Simulation summary

| Compound | Case | Method | Remark | Result |
|---|---|---|---|---|
| clean TiN(100) | surface Ti atom (bonded to 5 N, and to N of the adsorbate; level with the adsorbate-free surface's top heavy atom; one of 3 alike) beside the adsorbed product of the step W(NtBu)2(NMe2)2 → W(NtBu)2(NMe2)* + NMe2*, coverage 0.86 per nm² | r2SCAN+rVV10 | the product may have lower forms | length of the shortest titanium–nitrogen bond 2.09 Å; longest Ti-N bond distance 2.15 Å; Ti(surface)-N(adsorbate) bond distance 2.16 Å |
| hydroxylated hexagonal La2O3(0001) (10.0 OH nm⁻²) | reaction O-H* + ZrCp(NMe2)3 → O-Zr(C5H5)(NMe2)2* + HNMe2 (first ligand exchange), 1.20 nm² cell | HSE06-D3(BJ)//r2SCAN+rVV10 | r2SCAN+rVV10 missed its lab check on barriers; the path ends above the lowest product, and the step's own rise may be far lower | overall reaction barrier, maximum energy rise from any state to a subsequent state, including product desorption 0.58 eV |
| Ni(iPr-dad)2 adsorbed on Ni/Si-terminated NiSi(111) precovered with 3.9 I per nm² | 1.54 nm² cell, iPr-dad: 1,4-diisopropyl-1,4-diazabutadiene | rev-vdW-DF2 | - | max. C-C bond length (adsorbate) 1.53 Å; longest intra-adsorbate Ni-N bond length 1.90 Å; longest intra-adsorbate C-N bond length 1.48 Å |
| O vacancy near the interface of monoclinic HfO2 with its (001) face on amorphous SiO2 | 0.7 Å into the monoclinic HfO2 from interface 1 | HISS | one site in one model; shallow levels aren't counted; the defect moves or rebonds away from this site; its rebonding leaves an atom further out short of a bond | lowest-formation-energy charge state for EF at the conduction band edge of m-HfO2 -2 e |
| Sn solute at the CSL-matched Mo(110)‖Ru(0001) interface | one solute atom per 1.05 nm², matched at 15:16 surface cells, rotated by 24.7°, Ru strained by 3% and 0.9% | RPBE | the same calculation in r2SCAN missed its lab check; an idealized interface, with no sites tried inside the Ru | change in Griffith work of interfacial separation per solute atom (Rice-Wang, negative if embrittling), solute on the molybdenum fracture surface -1.86 eV |
| amorphous In2O3 | In atom (with a share of the trapped electrons; neighbours O at 2.15, 2.20, 2.20, 2.27 and 2.37 Å; nearest metal In at 2.82 Å; 2.1 Å from the defect) at an O vacancy with one H 2.6 Å away (charge -1; as H on metal; the missing O was bonded to 4 In; the metals nearest to the vacant site are In at 1.8 Å, In at 2.1 Å, In at 2.3 Å, In at 3.0 Å and In at 3.9 Å) | HSE06 ΔSCF on r2SCAN geometries | not checked against measurements; a learned potential made the glass; it may ionize in a larger cell; metals trap two of the electrons, and in HSE06 such forms are almost never as stable as charge +1; without the cell's charged background, about 0.2 eV higher per unit of positive charge | ΔBE(In 3d) relative to the In mean in the defect-free film -0.14 eV |
| hexagonal GaN | lithium replacing gallium neighboring phosphorus replacing nitrogen, charge +1, spin 1/2, about C1 symmetry, nucleus: Ga with 4 N at 1.93 to 1.99 Å, 3.01 Å from the atom with the most spin | r2SCAN on HSE06 geometries | this charge is never the stable one | ⁶⁹Ga quadrupolar coupling constant CQ 16.0 MHz; atomic spin population (Voronoi partitioning) 0.004 electrons |
| initially clean amorphous Al2O3 with 5.4 O atoms per nm² each replaced by 2 Cl | 1.11 nm² cell | rev-vdW-DF2//r2SCAN+rVV10 | a rebuilt layer, which a real surface needn't reach; one patch of a glass that a learned potential made | modification-induced vacuum level shift, measured against the potential deep inside the slab 1.46 eV |
| N-adsorbed Mo(211) (θ = 16.5 N/nm², initially adsorbate-free surface) | 0.97 nm² cell | r2SCAN+rVV10 | a rebuilt layer, which a real surface needn't reach; from a provisional projection; its electronic state is in doubt; r2SCAN+rVV10's magnetism here may be an artefact | average back-bond ICOHP to Mo before surface modification (bonds that stay intact, surface Mo that receives 1 added N) -2.03 eV; mean ICOHP per intact Mo–Mo back bond in the modified surface, surface Mo carrying 1 added N -1.77 eV |
| InSb (F-43m) at a substitutional Be doping level of 4.5×10²⁰ cm⁻³ (In-site dopant fraction x = 3.12%) | periodic array of neutral dopants, at the undoped r2SCAN+rVV10 lattice, no spin-orbit coupling | LAK on r2SCAN geometries | the same calculation in HSE06 missed its lab check | blue shift of the absorption edge 0.408 eV; m*_opt (holes) 0.388 mₑ; unscreened free-carrier plasma energy 1.27 eV |
| layered hexagonal (held flat) GaN with Mg on 8.33% of the cation sites and Si on 8.33% of the cation sites | clamped to the wurtzite phase's (0001) plane at +2% biaxial strain, one quasi-random Ga40Mg4Si4N48 cell | GGA-PBEsol | not checked against measurements | film energy relative to the wurtzite-type film 420.0 meV per formula unit |
| gas-phase protolysis TaH2(CH3O)Cp2 + CH3OH → TaH(CH3O)2Cp2 + H2 | - | PW6B95-D3(BJ)//ωB97X-D3(BJ) | the same calculation in ωB97M-V missed its lab check on activation energies; part of the path wasn't followed, so the barrier may be higher | H(TS) − H(separated reactants) at 298 K on the singlet (S = 0) surface 93.5 kJ mol⁻¹ |